Simulation summary

MgAlPSe [Pmn21, no. 31] by hybrid DFT (HSE06) → computed direct gap Eg^dir 3.19 eV